Computed values

We ran HSE on a V_N–H complex near the Si3N4/polar GaN interface (3.9 Å from the Si3N4/Ga-face GaN(0001) interface (interface 1), on the GaN side) (remark: one site in one model; the passivant doesn't stay bonded at the defect; not checked against measurements) and found that its binding energy of H relative to an interstitial H 4.9 Å into the GaN, E_F at the VBM of GaN (positive = bound) is -0.91 eV and its dissociation energy to interstitial H 4.9 Å inside the GaN, Fermi level at the middle of the GaN band gap is 0.02 eV.